| compound | symmetry | case | method | remark | result |
|---|---|---|---|---|---|
| 4H-carborundum | #186 | magnesium on the silicon site adjacent to magnesium on the silicon site, 4H polytype, charge -1, spin 3/2, on the hexagonal site of Si and the quasi-cubic site of Si, about C1 symmetry, nucleus: Mg with 4 C at 2.05 to 2.17 Å, part of the defect, 2.07 Å from the atom with the most spin | r2SCAN on HSE06 geometries | the sign means little, as η is near 1 | ²⁵Mg NQCC 11.8 MHz |
| C | Fd-3m | Mg on C's site next to O on C's site, charge +2, spin 1, about C3v symmetry, nucleus: Mg with 1 O at 1.77 Å and 11 C at 1.87 to 2.57 Å, part of the defect, 1.87 Å from the atom with the most spin | r2SCAN on HSE06 geometries | - | ²⁵Mg NQCC -4.31 MHz; atomic spin population (Voronoi partitioning) 0.120 electrons |
| monoclinic ZrO2 | P21/c | Ge on Zr's site next to Mg on Zr's site, charge -1, spin 1/2, about C1 symmetry, nucleus: Mg with 6 O at 2.07 to 2.32 Å, part of the defect, 2.91 Å from the atom with the most spin | HSE06 | this charge is never the stable one | ²⁵Mg NQCC 8.43 MHz; quadrupole asymmetry parameter 0.46; atomic spin population (Voronoi partitioning) 0.002 electrons |
| MgO | Fm-3m | Li on Mg's site next to Li on Mg's site, charge -1, spin 1/2, about C2v symmetry, nucleus: Mg with 6 O at 2.06 to 2.14 Å, 4.78 Å from the atom with the most spin, mean of 2 alike | PBEsol on HSE06 geometries | HSE06, which gave the structure, may spread the hole too far | ²⁵Mg NQCC -1.55 MHz; atomic spin population (Voronoi partitioning) 0.001 electrons |